First-principles data

## cyclo[CH2CH2CH2CHCH] adsorbed on Mo/N-terminated β-Mo2N(001)
rev-vdW-DF2 results
shortest adsorbate-to-substrate C–Mo bond distance: 2.21 Å
shortest adsorbate-to-substrate H–Mo bond distance: 2.09 Å
maximum C–C bond distance in the adsorbate: 1.54 Å
intra-adsorbate C–H bond length: 1.14 Å

## CHOH coadsorbed with acac on Mo(110) (acac preadsorbed at 2.3 nm⁻²), 1.75 nm² cell, acac: acetylacetonate
rev-vdW-DF2 results
remark: the layer has a lower arrangement that the search missed
shortest adsorbate-to-substrate C–Mo bond distance: 2.17 Å
shortest adsorbate-to-substrate H–Mo bond distance: 2.12 Å
shortest adsorbate-to-substrate O–Mo bond distance: 2.35 Å
intra-adsorbate C–H bond length: 1.13 Å
intra-adsorbate C–O bond length: 1.45 Å
intra-adsorbate O–H bond length: 1.00 Å